DFT results

formula & system & theory & NQCC of ¹¹⁵In [MHz] & local spin population from Voronoi analysis [electrons] \\
\hline
c-In$_2$O$_3$ & Rh-for-In substitution, charge +1, spin 1/2, on the In site with 6 O at a mean 2.18 Å, about Ci symmetry, nucleus: In with 6 O at 2.13 to 2.24 Å, 3.34 Å from the atom with the most spin, mean of 2 alike & DD-PBE0 on HSE06 geometries & 135 & -0.001 \\